DFT results

| Compound | System | Functional | Remark | In 3d5/2 core-level binding energy (CLBE, from the surface's pre-adsorption vacuum level, aligned to one measured peak) [eV] |
|---|---|---|---|---|
| bare, unpassivated (110) InP | surface In atom (bonded to 3 P, and to O of the adsorbate; 0.5 Å below the adsorbate-free surface's top heavy atom; one of 2 alike) beside intact adsorbed MoO2Cl2, coverage = 0.68/nm2 | PBEsol ΔSCF on r2SCAN+rVV10 geometries | its lab check passed, but had no case like this; its calibration, in a metal, may not carry over | 449.17 |